Calculated properties

We ran GGA-PBE on a (11-20)-oriented surface of rhombohedral cobalt platinum silicide (CoPtSi4) (R-3m) (5.9 Å film) and found that its work function is 4.87 eV.

We ran GGA-PBEsol on the (10-10) surface of hcp Hf (P63/mmc) (8.2 Å film) and found that its work function is 3.93 eV. When Hf (P63/mmc) is measured, the work function is 3.65 eV (polycrystal, preferred literature value).

We ran LDA on the (001) surface of FeB-type TiSi (Pnma) (12.3 Å film) and found that its work function is 4.31 eV.

When a (010)-oriented surface of orthorhombic niobium sulfide (Nb2S5) (Pmmn) (15.1 Å film) is calculated with LDA, the work function is 5.58 eV.

We ran LDA on the orthorhombic ordered W0.5Mo0.5 (100) surface (Cmmm) (6.3 Å film) and found that its work function is 3.82 eV.

We ran GGA-PBE on a F_C center in a sheet of C (1 in 32) and found that its work function is 4.83 eV.

We ran vdW-DF-cx on a two-dimensional (2D) nanosheet of monoclinic MoReS2Te2 (Cm) (1 layer) (remark: doubtful) and found that its work function is 3.78 eV.

We ran optB88-vdW on a thin film exposing the (110) face of scandium sulfide (ScS) (about 11 Å thick, with La for the outermost Sc) and found that its work function is 2.86 eV.

When the monoclinic intermetallic IrCo6 (100) surface (C2/m) (8.2 Å film) is calculated with GGA-PBE, the work function is 4.33 eV.

When a thin film exposing the (11-20) face of intermetallic CoPd (about 8 Å thick, with Pt for the outermost Pd) is calculated with AM05, the work function is 4.97 eV.

We ran GGA-PBE on the trigonal intermetallic Ni2Ga3 (0001) surface (P-3m1) (9.8 Å film) and found that its work function is 4.28 eV.

When a two-dimensional (2D) nanosheet of monoclinic W2NbS4Se2 (Cm) (2 layers) is calculated with r2SCAN+D3(BJ)+SOC, the work function is 5.76 eV.